First-principles data

O vacancy plus H close to the interface between Al2SiO5 and the (0001) face of GaN, amorphous Al2SiO5 on GaN(0001) (Ga face), interface no. 1, 0.8 Å from the interface into the Al2SiO5 | DFT (r2SCAN) (remark: one site in one model; a lower structure may be missing; the passivant doesn't stay bonded at the defect; not checked against measurements) | energy required to remove the H atom to a free neutral atom at fixed defect charge +2: 0.75 eV | binding energy with respect to free atomic hydrogen (positive if favorable) for a Fermi level at the GaN valence band edge: 4.20 eV | Eb vs. free H atom (EF = Ev + Eg/2 in GaN, > 0 if bound): 3.02 eV
the gas-phase insertion HfCl4 + SiHCl → Hf(SiHCl2)Cl3 | ωB97X-D3(BJ) (remark: the bond is only partly broken in the product) | q(Hf) (Hirshfeld, product): 0.53 e | q(Si) (Hirshfeld, product): 0.20 e
gas-phase dissociative ionization e⁻ + Cu(Me-amd)2 → Cu(Me-amd) + Me-amd⁺ (rearranged) + 2 e⁻, Me-amd: N,N'-dimethylacetamidinato | B2GP-PLYP-D3(BJ)//ωB97X-D3(BJ) (remark: not checked against measurements) | thermochemical reaction threshold ΔE(0 K): 10.52 eV
SiO2 layer on the 4H-SiC(11-20) surface, O atom (bonded to 1 C at 1.45 Å and 1 Si at 1.68 Å with an angle of 118°; 2.3 Å from the defect's centre; 0.5 Å into the amorphous SiO2 from the interface) at an O vacancy (charge 0; 0.6 Å into the amorphous SiO2 from the interface) in a stack | PBEsol ΔSCF on HSE06 geometries (remark: atoms' shifts narrowly missed their lab check; one small model of the interface) | O 1s binding energy shift relative to the average inside the defect-free amorphous SiO2: -0.91 eV | initial-state component of the O 1s binding-energy shift, referenced to the average peak position inside the pristine a-SiO2: 0.43 eV | O 1s final-state shift, referenced to the mean peak position in the interior of the pristine amorphous SiO2: -1.34 eV